| Compound | Symmetry | System | Theory | Remark | Result |
|---|---|---|---|---|---|
| SnK2Te3 | P-1, No. 2 | - | HSE06 | - | calculated energy gap 1.84 eV |
| trigonal NbLiO3 | - | - | the study of doping limits (r2SCAN, against HSE06's band edges) | - | CBM energy minus n-type Fermi-level pinning energy 0.50 eV; lowest Fermi level attainable by p-type doping, referenced to the VBM 2.14 eV |
| Ga8Cu7TlO16 | P1, No. 1 | - | r2SCAN | - | E_form -1.34 eV per atom |
| Zn3N2 | Ia-3, No. 206 | Li interstitial defect | r2SCAN | may include the filling of a band | single-atom lithium binding energy in the host -0.13 eV; voltage for inserting one lithium atom -0.13 V |